Q: What does r²SCAN+rVV10 give for AlSr2NbO6 [P4/mmm] (P4/mmm order with 67% unlike pairs) (remark: doubtful: it includes the strain energy of another functional's geometry)?
A: The relative energy taking the P4/mmm atomic ordering with 33% unlike-species pairs as zero is -16.13 meV atom⁻¹.

Q: What does RPA@r²SCAN give for Zr2MnCu [I4/mmm]?
A: The relative energy taking the P4/mmm atomic ordering with 33% unlike-species pairs as zero is 19.53 meV atom⁻¹.